Calculated properties

| compound | space group | case | functional | CQ(⁶⁹Ga) [MHz] | ∫(ρ↑ − ρ↓) dV over the atom's Voronoi cell [electrons] |
|---|---|---|---|---|---|
| β-gallium sesquioxide | C2/m | tin-zinc pair (SnGa–ZnGa), charge +1, spin 1/2, on the Ga site with 4 O at a mean 1.84 Å and the Ga site with 6 O at a mean 2.00 Å, about Cs symmetry, nucleus: Ga with 6 O at 1.92 to 2.08 Å, 2.05 Å from the atom with the most spin, mean of 2 alike | PBEsol on HSE06 geometries | 10.7 | -0.005 |
| gallium mononitride | - | scandium-vacancy pair (ScGa–VGa), charge -2, spin 1/2, about C1 symmetry, nucleus: Ga with 4 N at 1.92 to 1.96 Å, 1.92 Å from the atom with the most spin, the lower in isotropic coupling's size of 2 such | PBEsol on HSE06 geometries | 13.8 | -0.002 |